First-principles data

crystal & space group & system & method & remark & result \\
\hline
AgAuCe$_{2}$Si$_{2}$ & No. 156 & -3% strain applied along the [1$\bar{1}$00] axis & PET-OMat-S (machine-learned potential) & doubtful & energy relative to the unstrained cell 7.097 meV/atom; uniaxial stress, positive in tension -3.456 GPa \\
Al$_{5}$Cu$_{2}$Ir$_{2}$Ni & No. 8 & (010) plane strained biaxially by -3% & PET-OMAD-S (machine-learned potential) & - & energy relative to the unstrained cell 24.05 meV/atom; mean in-plane stress, positive in tension -9.797 GPa \\
hexagonal graphite (C) & - & +1.5% shear deformation between [11$\bar{2}$0] and [0001] & r2SCAN+rVV10 & - & energy relative to the unstrained cell 0.032 meV/atom; shear stress 0.078 GPa \\
Pb$_{4}$Se$_{3}$SnTe$_{2}$ & No. 107 & under biaxial strain of +2% in the (001) plane, other dimensions fixed & GFN1-xTB (tight binding) & - & energy relative to the unstrained cell 18.76 meV/atom; mean in-plane stress, positive in tension 5.302 GPa \\
F$_{2}$O$_{6}$P$_{2}$Te & No. 147 & (0001) plane strained biaxially by +1% & rev-vdW-DF2 & - & energy relative to the unstrained cell 0.166 meV/atom; mean in-plane stress, positive in tension 0.457 GPa \\
AgAu$_{3}$In$_{3}$Sb$_{2}$ & No. 119 & (110) plane strained biaxially by -3% & GGA-PBEsol & doubtful & energy relative to the unstrained cell 8.761 meV/atom \\
AlAgF6 & R-3 & -2% uniaxial strain along [0001] & PET-OMAD-S (machine-learned potential) & - & energy relative to the unstrained cell 0.825 meV/atom; uniaxial stress, positive in tension -1.165 GPa \\
Al$_{5}$Cu$_{3}$NiRh & No. 99 & (100) plane strained biaxially by -2% & SevenNet-0 (machine-learned potential) & - & energy relative to the unstrained cell 2.699 meV/atom; mean in-plane stress, positive in tension -1.698 GPa \\
Al$_{5}$GaIn$_{2}$S$_{4}$Te$_{4}$ & No. 8 & (100) plane strained biaxially by +2.4% & r2SCAN+D3(BJ) & - & energy relative to the unstrained cell 9.099 meV/atom; mean in-plane stress, positive in tension 2.162 GPa \\
Al$_{2}$CaS$_{4}$ & No. 97 & -0.8% strain applied along the [100] axis & PET-OMAD-S (machine-learned potential) & - & energy relative to the unstrained cell 0.205 meV/atom; uniaxial stress, positive in tension -0.373 GPa \\
CdHg$_{3}$S$_{2}$Te$_{3}$Zn & No. 6 & (001) plane strained biaxially by -1% & GGA-PBEsol & - & energy relative to the unstrained cell 1.625 meV/atom; mean in-plane stress, positive in tension -0.825 GPa \\
Al$_{2}$In$_{2}$Li$_{4}$S$_{5}$Se$_{3}$ & No. 1 & (100) plane strained biaxially by +1% & PET-OMAD-S (machine-learned potential) & - & energy relative to the unstrained cell 1.079 meV/atom; mean in-plane stress, positive in tension 0.772 GPa \\